Calculated properties

At the mTASK level, IrSbP in P21/c (remark: doubtful) shows an orientationally averaged effective hole mass (harmonic average) of 0.321 m₀.
At the CHGNet 0.3.0 (machine-learned potential) level, HgLaMg$_{2}$P$_{3}$ in P6$_{3}$/mmc, hexagonal shows a volume of 24.1 Å³ per atom.
At the r2SCAN level, VCu$_{2}$S$_{4}$ in P$\bar{4}$2m, tetragonal (remark: doubtful: it includes the strain energy of another functional's geometry) shows a formation energy from the elements of -0.63 eV per atom.
According to LDA, Ta4CuGa in I422 has a volume of 15.6 Å³ per atom.
According to rVV10, Zr2PbGeS6Se2 in Cm has a calculated E$_{gap}$ of 0.54 eV.
At the rev-vdW-DF2 level, ScSI in R$\bar{3}$m, rhombohedral shows a G$_{H}$ of 9.83 GPa, an E$_{Hill}$ of 26.29 GPa, an elastic tensor component C$_{11}$ of 52.38 GPa, an elastic tensor component C$_{12}$ of 33.74 GPa and an elastic tensor component C$_{13}$ of 14.34 GPa.
At the GLLB-SC level, SnZnBeSiP$_{4}$ in I$\bar{4}$, tetragonal shows an effective mass of electrons of 0.30 m₀.
According to PBEsol, InGaAlSb3 in C2221 has a calculated smallest valence-to-conduction band gap at the same k-point of 0.314 eV.